Calculated properties

We ran r2SCAN+rVV10 on a vacancy of S beside a vacancy of S in the same plane in free-standing monolayer WSSe (Janus 2H) (remark: not checked against measurements) and found that its formation energy in the 0 charge state from α-S is 6.69 eV.
When P substituting for Mo at the coincidence interface of tetragonal MoSi2(110) with Ta-terminated WC-type TaN(0001) (substituting on the most open Mo site, one solute atom per 0.71 nm², matched at 4:9 surface cells, rotated by 0.1°, TaN strained by 2.8% and 2.5%) is calculated with r2SCAN meta-GGA (remark: not checked against measurements; an idealized interface, with no sites tried inside the TaN), the solute segregation energy, referenced to a substitutional site in bulk MoSi2 (negative values favour segregation) is -4.00 eV.